DFT results

1. 3C-CSi, pair made of carbon on the silicon site and boron substituting for silicon (CSi–BSi), most stable geometry for each charge state: DFT (r2SCAN) (remark: the pair may not be bound; not checked against measurements) defect relaxation volume in charge state -1 at EF = E_VBM -15.7 Å^3, relaxation volume at charge -1, Fermi level at the bottom of the conduction band -15.2 Å^3, lowest (most negative or least positive) strain derivative of the formation energy among defect orientations, (001) biaxial tension, charge state -1, Fermi level at the valence band maximum 298 meV/%, upper bound over defect orientations of the formation energy change per unit tensile biaxial strain in the (001) plane, charge -1, Fermi level at VBM 304 meV/%, lowest slope of formation energy vs. tensile strain among defect orientations, uniaxial stress along [110], charge -1, Fermi level at the valence band maximum 158 meV/%, max. dE_f/dε over orientations (uniaxial stress ∥ [110], tensile ε > 0, q = -1, EF = E_VBM) 163 meV/%
2. monoclinic HfO2 (P21/c), F on O's site next to Zr on Hf's site, in its lowest form at each charge: hybrid DFT (HSE06) (remark: not checked against measurements) defect relaxation volume in charge state +1 at EF = E_VBM 0.7 Å^3, relaxation volume at charge +1, Fermi level at the bottom of the conduction band 0.8 Å^3, linear strain dependence of the formation energy under in-plane biaxial tension on (001), defect charge +1, Fermi level pinned at the valence band edge 9 meV/%, first derivative of the defect formation energy with respect to tensile strain, [100] uniaxial stress, q = +1, Fermi level pinned at the top of the valence band 25 meV/%